Computed values

compound & symmetry & functional & remark & energy of mixing from Sc4BiTe3 and Y4BiTe3 in the Cmmm structure [meV/atom] \\
\hline
Y3ScBiTe3 & Amm2 & LAK & doubtful: it includes the strain energy of another functional's geometry & 6.094 \\